First-principles data

Within HSE06 ΔSCF on r2SCAN+rVV10 geometries, a surface Zr atom (bonded to 6 O, and to O of the adsorbate; 1.1 Å below the adsorbate-free surface's top heavy atom) beside reacted acetylacetone (enol) (split into C5H7O2 (on Zr) and H (on O)) on monoclinic ZrO2(001) hydroxylated to 7.5 bridged OH groups/nm² (areal coverage of 0.93 per square nanometer) (remark: its lab check passed, but had no case like this; its calibration, in a metal, may not carry over; other products may be lower; less sure for a transition metal in a compound) is found to have a Zr 3d5/2 core-level binding energy (CLBE, from the surface's pre-adsorption vacuum level, aligned to one measured peak) of 187.04 eV.